Calculated properties

When ZrTi3O8 (space group C2/m) is calculated with DFT-LDA, the minimum first-shell distance around Zr is 2.060 Å and the longest Zr bond length in the first coordination shell is 2.062 Å.